First-principles data

compound & space group & system & theory & isotropic part of the surface stress tensor (positive for tension) [N/m] \\
\hline
CuTiSi & Pnma, No. 62 & (210) facet, top layer Si, then Ti & r²SCAN & 2.4 \\